With r2SCAN+rVV10//rev-vdW-DF2, we obtain for the reaction SiCH2CHCH2* → CH2CHCH2* + Si* on Ni/Si-terminated NiSi(010) (axes b < a < c) (remark: the same calculation in rev-vdW-DF2 missed its lab check; the barrier may be too low, as DFT didn't follow the whole path) an activation energy from the adsorbed reactant of 0.75 eV.
Calculations on Fe impurity at the Σ5 (310)[001] symmetric tilt grain boundary in face-centered cubic Cu (0.81 nm² per solute atom) with PBEsol (remark: only its sign in r2SCAN was checked against measurements) yield an effect of solute on work of separation, per solute atom, Rice-Wang (positive = cohesion-enhancing, negative = embrittling), ground-state solute site on either fracture surface of 0.00 eV.
With PBE0-D3(BJ)//ωB97X-D3(BJ), we obtain for the gas-phase dissociative electron attachment e⁻ + ZrCl3(hmds) → ZrCl2(hmds)⁻ + Cl (hmds: bis(trimethylsilyl)amido) (remark: not checked against measurements) a reaction threshold energy from thermochemistry at 0 K of 4.06 eV.
Calculations on an O atom (of a hydroxyl; neighbours Ga at 1.86 Å (which has 4 O), In at 2.19 Å (6 O); H at 0.995 Å; 1.0 Å from the defect) at interstitial H (charge +1; as a hydroxyl; nearest metals Ga at 2.5 Å, In at 2.7 Å, Zn at 2.8 Å, Ga at 3.1 Å and In at 3.1 Å) in amorphous In-Ga-Zn oxide (In:Ga:Zn = 3:2:1) (1 eV broadening, energy scale calibrated to ZnO's measured peak) with LAK with a full core hole on r2SCAN geometries (remark: such values missed their lab check; a learned potential made the glass; includes a lasting rearrangement of the glass) yield an O K-edge onset energy (σ = 0.25 Mb) of 533.71 eV, a center of mass of the O K-edge XAS spectrum between 528 and 548 eV of 539.39 eV, an O K-edge NEXAFS peak position (1st of 2) of 537.6 eV and an O K-edge XAS peak position (peak 2 of 2) of 541.2 eV.